Computed values

Ta6WGe7 (C2/m) was studied in r²SCAN, where its Ge-site bond length averaged over the 6 nearest neighbours equals 2.754 Å. L12 Ag3Au (Pm-3m) was studied in revPBE (remark: doubtful), where its average Fermi velocity equals 10.80 10⁵ m/s.